Simulation summary

When Zn4Pb2Se4TeS (Cm) is calculated with PBEsol, the shear sound speed (polycrystalline) is 1.319 km/s and the Debye characteristic temperature from elastic data is 147.0 K.

We ran PET-MAD-S 1.6 (machine-learned potential) on cubic Cu₇AgP₄ (P-43m) and found that its shear sound speed (polycrystalline) is 2.266 km/s and its Debye characteristic temperature from elastic data is 314.6 K.

We ran MACE-MPA-0 (machine-learned potential) on triclinic Sc₂InAuO₆ (P-1) and found that its shear sound speed (polycrystalline) is 2.813 km/s and its Debye characteristic temperature from elastic data is 407.2 K.

When orthorhombic Si₃CSn₂ (Imm2) is calculated with HSE06, the shear sound speed (polycrystalline) is 3.440 km/s and the Debye characteristic temperature from elastic data is 415.7 K.

When trigonal Tl₇InS₄ (P3m1) is calculated with PET-MAD-S 1.6 (machine-learned potential), the shear sound speed (polycrystalline) is 1.101 km/s and the Debye characteristic temperature from elastic data is 117.2 K.

We ran PBEsol on tetragonal MnIr₈ (I4/mmm) and found that its shear sound speed (polycrystalline) is 3.300 km/s and its Debye characteristic temperature from elastic data is 454.3 K.

We ran PBEsol on orthorhombic Mg₂La₃Zn (Cmmm) and found that its shear sound speed (polycrystalline) is 2.080 km/s and its Debye characteristic temperature from elastic data is 226.6 K.

We ran MACE-MPA-0+D3(BJ) (machine-learned potential) on triclinic Y₄Al₃GaO₁₂ (P-1) and found that its shear sound speed (polycrystalline) is 4.428 km/s and its Debye characteristic temperature from elastic data is 669.2 K.

When trigonal Mg₂Y₂LuIn (P-3m1) is calculated with PBEsol, the shear sound speed (polycrystalline) is 2.351 km/s and the Debye characteristic temperature from elastic data is 264.5 K.

We ran PET-MAD-S 1.6 (machine-learned potential) on monoclinic AlGa₃P₂Bi₂ (C2) and found that its shear sound speed (polycrystalline) is 2.441 km/s and its Debye characteristic temperature from elastic data is 274.3 K.

We ran MACE-MPA-0 (machine-learned potential) on Rb2PdAsP (P21/m) and found that its shear sound speed (polycrystalline) is 1.617 km/s and its Debye characteristic temperature from elastic data is 171.4 K.

We ran PBEsol on tetragonal Ba₁₀CaLa (I4/mmm) and found that its shear sound speed (polycrystalline) is 1.310 km/s and its Debye characteristic temperature from elastic data is 114.5 K.